Computed values

- amorphous HfO2 between TiN(001) electrodes with 5.2 more O per nm², Hf atom (bonded to 7 O at 2.04 to 2.27 Å; bonded to the added O; 3.2 Å into the amorphous HfO2 from the electrode's outer plane) at interstitial O (1.5 Å into the amorphous HfO2 from the electrode's outer plane) in a stack: PBEsol ΔSCF on r²SCAN geometries (remark: atoms' shifts narrowly missed their lab check; one small model of the interface; the stack has a lower, rebuilt form; includes a wider rearrangement of the stack; atoms move off their sites; the oxide's binding energies are probably too high) difference of the Hf 4f binding energy from that of gaseous HfF4 (the solid's counted from the Fermi level, and the gas's from the vacuum level) -9.08 eV
- amorphous HfO2 between Ti3AlC(001) electrodes, Hf atom (bonded to 5 O at 2.01 to 2.27 Å and 1 Al at 3.02 Å; 2.6 Å into the amorphous HfO2 from the electrode's outer plane) in a stack: PBEsol ΔSCF on r²SCAN geometries (remark: atoms' shifts narrowly missed their lab check; one small model of the interface; the stack's own moments are left out; a final state screened by an electron from the metal, up to 1 eV under the poorly screened one; the oxide's binding energies are probably too high) difference of the Hf 4f binding energy from that of gaseous HfF4 (the solid's counted from the Fermi level, and the gas's from the vacuum level) -8.69 eV
- amorphous HfO2 film on amorphous InGaZnO4, mean line of the regular Hf atoms inside the amorphous HfO2 in a stack: PBEsol ΔSCF on HSE06 geometries (remark: one small model of the interface) difference of the Hf 4f binding energy from that of gaseous HfF4 (the solid's counted from the valence band maximum of amorphous InGaZnO4, and the gas's from the vacuum level) -10.65 eV
- orthorhombic Hf0.5Zr0.5O2(100)/amorphous Al2O3 stack, mean line of the regular Hf atoms inside the orthorhombic Hf0.5Zr0.5O2 in a stack: HSE06 ΔSCF (remark: one small model of the interface; the alloy is an ordered stand-in) difference of the Hf 4f binding energy from that of gaseous HfF4 (the solid's counted from the valence band maximum of orthorhombic Hf0.5Zr0.5O2, and the gas's from the vacuum level) -11.64 eV
- amorphous Al2O3 on amorphous InGa3Zn2O8, added Hf atom (bonded to 6 O at 1.97 to 2.82 Å; 1.7 Å into the amorphous InGa3Zn2O8 from the interface) at Hf on Ga's site with added H (charge +2; 2.5 Å into the amorphous InGa3Zn2O8 from the interface) in a stack: HSE06 ΔSCF (remark: atoms' shifts narrowly missed their lab check; one small model of the interface; includes a wider rearrangement of the stack) difference of the Hf 4f binding energy from that of gaseous HfF4 (the solid's counted from the valence band maximum of amorphous InGa3Zn2O8, and the gas's from the vacuum level) -10.90 eV
- metal-insulator-metal stack (monoclinic HfO2(010), W(110) electrodes, O excess of 5.6 atoms/nm²), Hf atom (bonded to 7 O at 2.02 to 2.22 Å; 3.3 Å into the monoclinic HfO2(010) from the electrode's outer plane) in a stack: r²SCAN ΔSCF (remark: atoms' shifts narrowly missed their lab check; one small model of the interface; a final state screened by an electron from the metal, up to 1 eV under the poorly screened one; the oxide's binding energies are probably too high) difference of the Hf 4f binding energy from that of gaseous HfF4 (the solid's counted from the Fermi level, and the gas's from the vacuum level) -8.80 eV
- amorphous HfO2 film on amorphous Al2O3, mean line of the regular Hf atoms inside the amorphous HfO2 in a stack: PBEsol ΔSCF on HSE06 geometries (remark: one small model of the interface) difference of the Hf 4f binding energy from that of gaseous HfF4 (the solid's counted from the valence band maximum of amorphous HfO2, and the gas's from the vacuum level) -10.48 eV
- amorphous HfO2 film between (0001)-oriented ruthenium electrodes, Hf atom (bonded to 5 O at 2.09 to 2.21 Å and 1 Ru at 2.69 Å; 2.5 Å into the amorphous HfO2 from the electrode's outer plane) in a stack: PBEsol ΔSCF on r²SCAN geometries (remark: atoms' shifts narrowly missed their lab check; one small model of the interface; the stack has a lower, rebuilt form; the oxide's binding energies are probably too high) difference of the Hf 4f binding energy from that of gaseous HfF4 (the solid's counted from the Fermi level, and the gas's from the vacuum level) -9.10 eV
- monoclinic HfO2(010) between Pt(111) electrodes, Hf atom (bonded to 6 O at 2.04 to 2.36 Å and 1 Pt at 2.73 Å; 2.5 Å into the monoclinic HfO2(010) from the electrode's outer plane) in a stack: PBEsol ΔSCF on r²SCAN geometries (remark: atoms' shifts narrowly missed their lab check; one small model of the interface; the oxide's binding energies are probably too high) difference of the Hf 4f binding energy from that of gaseous HfF4 (the solid's counted from the Fermi level, and the gas's from the vacuum level) -9.16 eV